{"compound": "Sc6In2N", "space_group": "Fm-3m", "system": "V_In^× defect, 36-atom supercell, elemental reference states", "method": "r2SCAN meta-GGA", "defect formation enthalpy ΔH_f [eV]": 4.01}
{"compound": "Pt8PdAl2", "space_group": "P-1", "system": "neutral Pt vacancy (site 4 of 4), 33-atom cell, from the pure elements", "method": "HSE06 hybrid DFT", "remark": "doubtful: it includes the strain energy of another functional's geometry", "defect formation enthalpy ΔH_f [eV]": 1.55}
{"compound": "GaAl6As7", "space_group": "I-4m2", "system": "neutral As vacancy (site 2 of 4), 28-atom cell, from the pure elements", "method": "DFT (PBEsol)", "defect formation enthalpy ΔH_f [eV]": 3.58}
{"compound": "Ca2Pt4AgGa3", "space_group": "P-4m2", "system": "V_Ga^× defect (8-fold site), 30-atom supercell, elemental reference states", "method": "BLYP", "remark": "doubtful: it includes the strain energy of another functional's geometry", "defect formation enthalpy ΔH_f [eV]": 0.61}
{"compound": "Sr3Mg2In9", "space_group": "C2/m", "system": "neutral B interstitial, 28-atom cell, from the pure elements", "method": "DFT (PBEsol)", "defect formation enthalpy ΔH_f [eV]": 1.94}
{"compound": "Pb4SeTe3", "space_group": "Cmmm", "system": "V_Pb^× defect (next to 2 Se and 4 Te), 32-atom supercell, elemental reference states", "method": "DFT (PBEsol)", "defect formation enthalpy ΔH_f [eV]": 2.13}
{"compound": "Ba6RhSb2", "space_group": "P31m", "system": "neutral Ba vacancy (11-fold site), 27-atom cell, from the pure elements", "method": "HSE06 hybrid DFT", "remark": "doubtful: it includes the strain energy of another functional's geometry", "defect formation enthalpy ΔH_f [eV]": -0.15}
{"compound": "Ac2MnNiO6", "space_group": "C2/m", "system": "Ni_Mn^× defect, 40-atom supercell, elemental reference states", "method": "DFT (PBEsol)", "defect formation enthalpy ΔH_f [eV]": 3.07}